Calculated properties

At the r2SCAN+D3(BJ) level, Al$_{5}$Ga$_{3}$Te$_{3}$Se$_{3}$S$_{2}$ in #6 shows a formation enthalpy of -0.66 eV atom⁻¹.
At the DFT (PBEsol) level, yttrium niobate (YNbO$_{4}$) in #4 shows a formation enthalpy of -3.22 eV atom⁻¹.
At the WC level, scandium aluminate (ScAlO$_{3}$) in #148 (remark: doubtful: it includes the strain energy of another functional's geometry) shows a formation enthalpy of -3.31 eV atom⁻¹.
According to DFT-LDA, Ba3SrTaNbO9 in P3m1 (remark: doubtful: it includes the strain energy of another functional's geometry) has a formation enthalpy of -3.30 eV atom⁻¹.